First-principles data

zinc-blende ZnSe, Er(Zn), Δμ_Er = 0 eV, Δμ_Zn = 0 eV, relative to the elemental phases by r2SCAN with HSE06 band edges + a hydrogenic model with r2SCAN's band mass (remark: the guest's 4f shell is frozen; not checked against measurements) => formation energy (charge 0, Fermi level at VBM) -0.63 eV
ordered In0.5Al0.5P (P-4m2, No. 115), Pd(i), under the most favourable growth conditions for the dopant, Δμ_Pd = -0.79 eV relative to the elemental phase by r2SCAN with HSE06 band edges (remark: a lower state may be missing; not converged with the cell's size; the defect may not keep this charge in a larger cell; not checked against measurements) => formation energy (charge +2, Fermi level at VBM) 1.47 eV
α-diarsenic tritelluride, Bi(Te), 4i lattice site bonded to 3 As, mean bond length 2.80 Å, best-case growth environment, elemental-referenced chemical potentials of -0.66 eV (Bi) and -0.01 eV (Te) by r2SCAN+rVV10 with HSE06 band edges (remark: not checked against measurements) => formation energy (charge +3, Fermi level at VBM) 1.22 eV, formation energy (charge -1, Fermi level at VBM) 1.36 eV
Zn4SeS3 (P-43m), interstitial Cr, an ordered alloy, in the growth that favours it most, with chemical potentials relative to the elements of -0.06 eV for Cr by r2SCAN with HSE06 band edges (remark: a lower state may be missing; not checked against measurements) => formation energy (charge +2, Fermi level at VBM) -0.57 eV, formation energy (charge +1, Fermi level at VBM) 0.42 eV, formation energy (charge 0, Fermi level at VBM) 3.33 eV, formation energy (charge -1, Fermi level at VBM) 6.46 eV, formation energy (charge -2, Fermi level at VBM) 10.24 eV, ΔHf (EF = E_VBM + Eg/2) 1.93 eV
ordered PbZr0.5Ti0.5O3 (R3m, No. 160), Li(Zr), chemical potentials referenced to the elemental phases by HSE06 (remark: a lower state may be missing; a hybrid suits this metal reservoir poorly; not checked against measurements) => formation energy (charge +3, Fermi level at VBM) 7.62 eV
zinc-blende cadmium monosulfide, I(S), best-case growth conditions for incorporation, μ_I = -1.09 eV and μ_S = -1.61 eV with the elemental standard states as zero by r2SCAN with HSE06 band edges + a hydrogenic model with r2SCAN's band mass (remark: not converged with the cell's size; not checked against measurements) => formation energy (charge 0, Fermi level at VBM) 0.67 eV
wurtzite InN (P63mc), Ir on In's site, with chemical potentials relative to the elements of -1.17 eV for Ir and 0 eV for In by r2SCAN with HSE06 band edges + a hydrogenic model with r2SCAN's band mass (remark: an unsure finite-size correction; not checked against measurements) => formation energy (charge +1, Fermi level at VBM) 2.79 eV, formation energy (charge 0, Fermi level at VBM) 3.46 eV
cristobalite-like germanium(IV) selenide (I-42d, No. 122), Ba(Ge), best-case growth conditions for incorporation, μ_Ba = -5.19 eV and μ_Ge = -0.9 eV with the elemental standard states as zero by r2SCAN+rVV10 with HSE06 band edges (remark: not converged with the cell's size; not checked against measurements) => formation energy (charge +2, Fermi level at VBM) 1.82 eV, formation energy (charge +1, Fermi level at VBM) 2.34 eV, formation energy (charge 0, Fermi level at VBM) 3.05 eV, formation energy (charge -2, Fermi level at VBM) 5.62 eV